Calculated properties

* gas-phase dissociative electron attachment e⁻ + NbCl5(NHMe2) → NbCl5⁻ + HNMe2: PBE0-D3(BJ)//ωB97X-D3(BJ) (remark: not checked against measurements) 0 K thermochemical limit for the reaction -1.99 eV
* DD process e⁻ + YCl3(THF) → YCl3⁻ + THF⁺ + e⁻ in the gas phase, thf: tetrahydrofuran: B2GP-PLYP-D3(BJ)//ωB97X-D3(BJ) (remark: not checked against measurements) 0 K thermochemical limit for the reaction 9.50 eV
* gas-phase dissociative ionization e⁻ + W(O)Et4 → WEt4⁺ (rearranged) + O + 2 e⁻: ωB97M-V//ωB97X-D3(BJ) (remark: not checked against measurements) 0 K thermochemical limit for the reaction 12.45 eV
* gas-phase dissociative electron attachment e⁻ + Mo(vtms)(CO)5 → Mo(CO)5⁻ + SiMe3(vinyl), vtms: vinyltrimethylsilane: r2SCAN-D4//ωB97X-D3(BJ) (remark: not checked against measurements) 0 K thermochemical limit for the reaction -0.90 eV
* the gas-phase dissociative electron attachment e⁻ + YCl3(thf) → YCl2(thf) + Cl⁻, thf: tetrahydrofuran: PBE0-D3(BJ)//ωB97X-D3(BJ) (remark: not checked against measurements) 0 K thermochemical limit for the reaction 2.08 eV
* reaction GaCl2(NiPr2)(g) + e⁻ → GaCl(NiPr2)⁻(g) + Cl(g): ωB97M-V//ωB97X-D3(BJ) (remark: not checked against measurements) 0 K thermochemical limit for the reaction 2.05 eV
* the gas-phase dissociative ionization e⁻ + As(NH2)(NHtBu)2 → As(NH2)(NHtBu) + NHtBu⁺ (rearranged) + 2 e⁻: PBE0-D3(BJ)//ωB97X-D3(BJ) (remark: not checked against measurements) 0 K thermochemical limit for the reaction 7.59 eV
* the gas-phase dissociative ionization e⁻ + S(OEt)2 → S(OEt)⁺ + OEt + 2 e⁻: ωB97M-V//ωB97X-D3(BJ) (remark: not checked against measurements; a structure keeps a stray imaginary mode) 0 K thermochemical limit for the reaction 11.34 eV
* gas-phase dissociative electron attachment e⁻ + WCl5(OtBu) → WCl5 + OtBu⁻: ωB97M-V//ωB97X-D3(BJ) (remark: not checked against measurements) 0 K thermochemical limit for the reaction 1.03 eV
* gas-phase ion-pair formation e⁻ + Pd(NH2)(acac) → Pd(acac)⁺ + NH2⁻ + e⁻, acac: acetylacetonato: B2GP-PLYP-D3(BJ)//ωB97X-D3(BJ) (remark: not checked against measurements) 0 K thermochemical limit for the reaction 9.08 eV
* the gas-phase ion-pair formation e⁻ + Co(EtCp)H → Co(EtCp)⁺ + H⁻ + e⁻: CCSD(T)//ωB97X-D3(BJ) (remark: not checked against measurements) 0 K thermochemical limit for the reaction 8.86 eV
* gas-phase dissociative electron attachment e⁻ + Mg(OH)(dmap) → Mg(dmap)⁻ + OH, dmap: 1-dimethylamino-2-propoxo: B2GP-PLYP-D3(BJ)//ωB97X-D3(BJ) (remark: not checked against measurements) 0 K thermochemical limit for the reaction 4.34 eV
* gas-phase dissociative electron attachment e⁻ + V(SMe)4 → V(SMe)3⁻ (rearranged) + SMe: B2GP-PLYP-D3(BJ)//ωB97X-D3(BJ) (remark: not checked against measurements) 0 K thermochemical limit for the reaction 1.45 eV
* gas-phase dissociative ionization e⁻ + Sn(dmae)2 → Sn(dmae) + dmae⁺ (rearranged) + 2 e⁻, dmae: 2-dimethylaminoethoxo: ωB97M-V//ωB97X-D3(BJ) (remark: not checked against measurements) 0 K thermochemical limit for the reaction 8.76 eV
* gas-phase dissociative electron attachment e⁻ + Ni(OH)(dmap) → Ni(dmap) + OH⁻, dmap: 1-dimethylamino-2-propoxo: ωB97M-V//ωB97X-D3(BJ) (remark: not checked against measurements) 0 K thermochemical limit for the reaction 2.43 eV
* gas-phase dissociative ionization e⁻ + S(NEtMe)2 → S(NEtMe) + NEtMe⁺ (rearranged) + 2 e⁻: CCSD(T)//ωB97X-D3(BJ) (remark: not checked against measurements) 0 K thermochemical limit for the reaction 7.29 eV
* gas-phase dissociative electron attachment e⁻ + CoF(iPr-amd) → Co(iPr-amd) + F⁻, iPr-amd: N,N'-diisopropylacetamidinato: PBE0-D3(BJ)//ωB97X-D3(BJ) (remark: not checked against measurements) 0 K thermochemical limit for the reaction 2.36 eV
* gas-phase dissociative electron attachment e⁻ + AlMe3(PMe3) → AlMe3⁻ + PMe3: CCSD(T)//ωB97X-D3(BJ) (remark: not checked against measurements) 0 K thermochemical limit for the reaction 0.95 eV
* gas-phase dissociative ionization e⁻ + AsMe2(NEtMe) → AsMe(NEtMe) + CH3⁺ + 2 e⁻: CCSD(T)//ωB97X-D3(BJ) (remark: not checked against measurements) 0 K thermochemical limit for the reaction 12.42 eV
* gas-phase dissociative electron attachment e⁻ + Hf(NMe2)3(SMe) → Hf(NMe2)3 + SMe⁻: ωB97M-V//ωB97X-D3(BJ) (remark: not checked against measurements) 0 K thermochemical limit for the reaction 2.34 eV
* gas-phase dissociative electron attachment e⁻ + MgCpPh → MgPh⁻ + Cp: ωB97M-V//ωB97X-D3(BJ) (remark: not checked against measurements) 0 K thermochemical limit for the reaction 2.48 eV
* gas-phase dissociative ionization e⁻ + ZrCl3(hmds) → ZrCl2(hmds)⁺ (rearranged) + Cl + 2 e⁻, hmds: bis(trimethylsilyl)amido: ωB97M-V//ωB97X-D3(BJ) (remark: not checked against measurements) 0 K thermochemical limit for the reaction 10.60 eV
* gas-phase ion-pair formation e⁻ + In(NH2)(NHtBu)2 → In(NH2)(NHtBu)⁻ + NHtBu⁺ (rearranged) + e⁻: ωB97M-V//ωB97X-D3(BJ) (remark: not checked against measurements) 0 K thermochemical limit for the reaction 5.87 eV
* reaction PtBr2(CO)2(g) + e⁻ → PtBr2(CO)⁺(g) + CO(g) + 2e⁻: CCSD(T)//ωB97X-D3(BJ) (remark: not checked against measurements) 0 K thermochemical limit for the reaction 11.12 eV
* gas-phase dissociative electron attachment e⁻ + Ti(OMe)3(OSiMe3) → Ti(OMe)2(OSiMe3) + OCH3⁻: B2GP-PLYP-D3(BJ)//ωB97X-D3(BJ) (remark: not checked against measurements) 0 K thermochemical limit for the reaction 2.71 eV
* gas-phase dissociative electron attachment e⁻ + GeCl3(hfac) → GeCl3⁻ + hfac, hfac: hexafluoroacetylacetonato: ωB97M-V//ωB97X-D3(BJ) (remark: not checked against measurements) 0 K thermochemical limit for the reaction -0.91 eV
* OAc⁻ formation from Sc(OAc)3 by gas-phase DEA with loss of neutral Sc(OAc)2: r2SCAN-D4//ωB97X-D3(BJ) (remark: not checked against measurements) 0 K thermochemical limit for the reaction 2.60 eV
* gas-phase ion-pair formation e⁻ + Te(SMe)2 → Te(SMe)⁻ + SMe⁺ (rearranged) + e⁻: B2GP-PLYP-D3(BJ)//ωB97X-D3(BJ) (remark: not checked against measurements) 0 K thermochemical limit for the reaction 8.14 eV
* gas-phase dissociative electron attachment e⁻ + SbH2(NEt2) → SbH2⁻ + NEt2: PBE0-D3(BJ)//ωB97X-D3(BJ) (remark: not checked against measurements) 0 K thermochemical limit for the reaction 0.58 eV
* gas-phase dissociative ionization e⁻ + InMe2(tBu) → InMe2 + tBu⁺ + 2 e⁻: CCSD(T)//ωB97X-D3(BJ) (remark: not checked against measurements) 0 K thermochemical limit for the reaction 9.10 eV
* gas-phase ion-pair formation e⁻ + S(NEt2)2 → S(NEt2)⁻ + NEt2⁺ (rearranged) + e⁻: PBE0-D3(BJ)//ωB97X-D3(BJ) (remark: not checked against measurements) 0 K thermochemical limit for the reaction 5.91 eV
* gas-phase dissociative electron attachment e⁻ + Co(vtms)(CO)2(NO) → Co(vtms)(CO)(NO)⁻ + CO, vtms: vinyltrimethylsilane: PBE0-D3(BJ)//ωB97X-D3(BJ) (remark: not checked against measurements; the double hybrid and the other functionals disagree) 0 K thermochemical limit for the reaction -0.07 eV